With r2SCAN+rVV10, we obtain for triclinic C7H12ClCuN5O6 (P-1) a Cl quadrupolar coupling magnitude of 20.0 MHz and a highest nuclear quadrupole resonance frequency of chlorine of 10.1 MHz.
With DFT-r2SCAN, we obtain for Y3Ir2Cu (Pnma) a formation enthalpy of -0.70 eV atom⁻¹.
With r2SCAN+rVV10, we obtain for triclinic C18H16N2O2 (P-1) a hole effective mass along a direction 8° from [10−1] of 9.4 m₀, a hole effective mass along a direction 23° from [1−11] of 37 m₀ and a hole effective mass along a direction 17° from [111] of 50 m₀.
With DFT-r2SCAN, we obtain for CsPtIO6 (P312) a mean Bader effective charge Q_B of Cs of 0.93 e, a mean Bader effective charge Q_B of Pt of 1.66 e, a mean Bader effective charge Q_B of I of 3.45 e and a mean Bader effective charge Q_B of O of -1.01 e.
With DFT-HSE06, we obtain for monoclinic EuYAl6(BO3)8 (C2) a theoretical band gap of 2.93 eV.
With DFT-r2SCAN, we obtain for orthorhombic Ti2TaSi6 (C222) an elastic constant C44 of 120 GPa, an elastic constant C55 of 119 GPa and an elastic constant C66 of 156 GPa.
With DFT-r2SCAN, we obtain for Sc2RuSn (P4/mmm) a D(E_F) with spin-orbit interaction of 0.28 per eV per atom.
Calculations on tetragonal Y2Ni4IrAs3 (P-4m2) with DFT-r2SCAN yield a hyperbolic bandwidth of 0.00 eV and a mean imaginary part of the interband dielectric function from 800 to 2500 nm of 38.